Computed values

Within r2SCAN+rVV10, AuGeTe in No. 156 is found to have an intraband plasma frequency for a-axis polarisation of 7.76 eV, an intraband plasma frequency for b-axis polarisation of 7.76 eV, a Drude plasma frequency for E ∥ c of 7.22 eV and a highest Drude plasma frequency along any direction of 7.76 eV.

ZnCd3Te4 in No. 121 was studied in HSE06+D3, where its calculated energy gap equals 1.83 eV.

D019 WIr3 in P63/mmc was studied in r2SCAN meta-GGA, where its net transport spin polarization along the majority-spin direction equals 0.00 %, its minimum directional plasma frequency equals 4.84 eV, its highest Drude plasma frequency along any direction equals 5.26 eV, its resistivity–MFP product equals 10.7 10⁻¹⁶ Ω m², its ρλ along the best axis equals 9.4 10⁻¹⁶ Ω m² and its ρλ along the worst axis equals 11.4 10⁻¹⁶ Ω m².

Within HSE06 hybrid DFT, AgZnGaTe3 in Cm is found to have a calculated energy gap of 0.98 eV.